the reaction H2O* → OH* + H* on Mo(110) precovered with 1.7 PhEt per nm², 1.75 nm² cell, PhEt: ethylbenzene
functional: RPBE//rev-vdW-DF2
remark: the search may have missed a lower arrangement of the layer; any barrier to entering the layer is left out
ETS − E(gas-phase reactant): 0.64 eV